First-principles data

According to transition-state theory on optB88-vdW//r2SCAN+rVV10, dicarbonyl(methylcyclopentadienyl)(nitrosyl)molybdenum adsorbed on Cu (111), bare (0.88 nm² surface unit cell, gas-phase pressure of 10 Pa) (remark: not checked against measurements) has a log10(θ) at adsorption-desorption equilibrium for the intact molecule, 250 °C, reactions ignored of -7.0.
At the r2SCAN+rVV10 level, the reaction Mg-O + HF → Mg-F + H-O of one molecule with one Mg-O bond in amorphous MgSiO3 (at one 2.02 Å bond picked for a low product, with the attacked Mg bonded to 5 O, and the leaving O to 1 Si and 2 Mg at angles of 91° and 137° to the bond) (remark: not checked against measurements; a learned potential made the glass; other bonds change too; the search is unsure in glasses with a metal; counted from a lower form of the glass) shows a reactant complex energy with respect to the isolated molecule and the empty glass of -1.17 eV.
At the r2SCAN+rVV10 level, anatase TiO2 with 4 Hf for Ti in 8 formula units (one quasi-random cell, stress-free, space group P21, the ideal anatase cell's axes a ≤ b) (remark: not checked against measurements; includes local shifts around the defects) shows a mean polar off-centring of titanium along the a axis of 0.029 Å, a mean polar off-centring of titanium along the b axis of 0.029 Å and an average Ti polar off-centering along c of 0.000 Å.
According to PW6B95-D3(BJ)//ωB97X-D3(BJ), the gas-phase reaction Si(CH3)3(NHSi(CH3)3) + Si(OH)(OSiH3)3 → Si(OH)(CH3)3 + Si(CH3)3(NHSi(OSiH3)3) (second reactant: a molecular model of a lone silanol; surface modeled: silica) (remark: not checked against measurements) has an activation enthalpy at 298 K relative to the separated reactants on the singlet surface of 78.3 kJ mol⁻¹.
According to rev-vdW-DF2//r2SCAN+rVV10, the etch step HCl(g) → Cl (on 1 Hf) + H (on 1 O) (HCl splitting its H-Cl bond, starting over Hf and O) on non-crystalline HfO2 with 6.7 F atoms per square nanometre (1.19 nm² slab cell) (remark: not checked against measurements; one patch of a glass that a learned potential made; the surface is metastable, as it has a lower form) has an energy of adsorption before the reaction step (negative if bound) of -0.45 eV and a ΔE from the separated reactants to the product of -0.86 eV.
According to ωB97X-D3(BJ), the ligand redistribution Al(CH3)2Cl(g) + Al(C2H5)3(g) → Al(C2H5)(CH3)2(g) + Al(C2H5)2Cl(g) has a molar reaction entropy ΔrS at T = 298 K and p = 1 bar of 6.7 J/(mol K) and a vibrational zero-point term in ΔrH of 0.6 kJ mol⁻¹.
According to optB88-vdW//rev-vdW-DF2, Al–Cp bond cleavage in CpAl(CH3CH(CH2)CH3)2* yielding Al(CH3CH(CH2)CH3)2* and surface-bound Cp on the Al/Ni termination of NiAl(110) (remark: the same calculation in rev-vdW-DF2 missed its lab check; no saddle, as the path falls straight to the products) has a maximum energy along the proposed reaction path, relative to the adsorbed reactant of 0.04 eV and a maximum energy along the proposed reaction path, relative to the gas-phase reactant of -1.17 eV.
According to scalar-relativistic r2SCAN, a two-atom system of uncharged Zn and Sn in free space (lowest-lying state found, rV(r)/(Z_1Z_2) in atomic units) (remark: not checked against measurements) has an interatomic screening function at 0.3 Å separation of 0.128, an interatomic screening function at 0.35 Å separation of 0.100, an interatomic screening function at 0.4 Å separation of 0.0806, an interatomic screening function at 0.45 Å separation of 0.0648, an interatomic screening function at 0.5 Å separation of 0.0512 and an interatomic screening function at 0.6 Å separation of 0.0330.
At the RPBE//rev-vdW-DF2 level, the reaction Mo(C6H6)2* → Mo(cyclo[CCHCHCHCHCH])(C6H6)* + H* on Mo(111) (remark: this method puts whole depositions too far uphill) shows an energy change of the surface reaction, each species adsorbed on its own of -2.92 eV.
At the transition-state theory on rev-vdW-DF2//r2SCAN+rVV10 level, the reaction SiH2Cl2(g) + H* → SiH2Cl* + HCl(g) (exchange with a surface group; the two bonds swap partners) at a surface C atom at a step's edge on stepped H-terminated 4H-SiC(0001) surface with bilayer-high steps (in-plane supercell area 2.62 nm²) (remark: not checked against measurements) shows a log10 of the number of barrier crossings per second per free site from the gas at 1 Torr, 1100 °C of -7.4, a log10 of the number of barrier crossings per second per free site from the gas at 1 Torr, 1350 °C of -5.6 and a log10 of the number of barrier crossings per second per free site from the gas at 1 Torr, 1600 °C of -4.2.
At the ωB97M-V/SMD//B3LYP-D4 level, the aqueous cleavage of the Si-O bond of Si(OSiH3)2F-OSiH3 (a cluster model of SiO2) by H2PO4⁻ (3 further explicit waters, etchant at 1 mol/L, associative path) (remark: this method missed its lab check) shows a Gibbs free energy of the reactant complex relative to the separated reactants at 25 °C of 31.5 kJ mol⁻¹, a ΔG(INT) vs. separated reactants (adduct, 25 °C) of 17.3 kJ mol⁻¹, a ΔG_TS2 (Si-O breaking + H transfer, T = 25 °C, relative to the free reactants) of 42.5 kJ mol⁻¹ and a G_rel of the product complex (25 °C, reference: infinitely separated reactants) of 21.7 kJ mol⁻¹.
According to r2SCAN+rVV10, the reaction Si-H* + Si(nPr)Cl3 → Si-Si(nPr)Cl2* + HCl (ligand exchange on a hydrogen-ended surface) on H-passivated Si(100)-(2×1), each dimer atom bonded to one H (in-plane supercell area 1.18 nm²) has a zero-point energy correction to the activation energy from the adsorbed state of -0.07 eV, a ZPE contribution to the saddle-point energy relative to the separated reactants of -0.05 eV, a ZPE correction to the adsorption energy of the unreacted adsorbed state of 0.02 eV and a change in zero-point energy from the separated reactants to the separated products of -0.04 eV.